BaZn2Al [No. 166] by vdW-DF3-opt2 => density of states within about 0.2 eV of the Fermi energy 0.661 states/eV per atom, ⟨v_F⟩ 4.990 10⁵ m/s
AgAl [No. 51] by LDA (VWN) => density of states within about 0.2 eV of the Fermi energy 0.201 states/eV per atom, ⟨v_F⟩ 8.988 10⁵ m/s
ordered InP0.25Sb0.75 [No. 160], -4.5% biaxial strain in the (0001) plane by LDA => density of states within about 0.2 eV of the Fermi energy 0.066 states/eV per atom, energy relative to the unstrained structure 43.70 meV atom⁻¹, mean in-plane normal stress in the tension-positive convention -5.153 GPa
CoNi2Al [R-3m] by rev-vdW-DF2 => density of states within about 0.2 eV of the Fermi energy 0.972 states/eV per atom, ⟨v_F⟩ 2.893 10⁵ m/s, spin polarization ratio near the Fermi energy -43.82 %, max. atomic spin moment m_s 1.638 Bohr magnetons
CoCu2Sn2 [No. 187] by r2SCAN+rVV10 => density of states within about 0.2 eV of the Fermi energy 0.352 states/eV per atom
Ni2AuCu3 [No. 123] by HISS => density of states within about 0.2 eV of the Fermi energy 0.204 states/eV per atom
selenium [No. 12], at 2 GPa by rVV10 => density of states within about 0.2 eV of the Fermi energy 0.576 states/eV per atom, ⟨v_F⟩ 6.339 10⁵ m/s
Fr2CuF5 [No. 123] by PBEsol+SOC => density of states within about 0.2 eV of the Fermi energy 0.453 states/eV per atom, max. atomic spin moment m_s 0.502 Bohr magnetons, max. abs. orbital moment on a single atom 0.065 Bohr magnetons
In2AlAs3 [No. 164] by rSCAN (remark: doubtful) => density of states within about 0.2 eV of the Fermi energy 0.458 states/eV per atom
Mn2RhB2 [Cmmm] by PBEsol+SOC => density of states within about 0.2 eV of the Fermi energy 0.675 states/eV per atom, max. atomic spin moment m_s 2.542 Bohr magnetons, max. abs. orbital moment on a single atom 0.032 Bohr magnetons
Ti3S2Se3Te [No. 156] by PBEsol => density of states within about 0.2 eV of the Fermi energy 0.373 states/eV per atom
YNb2Ni2 [No. 139] by r2SCAN => density of states within about 0.2 eV of the Fermi energy 1.371 states/eV per atom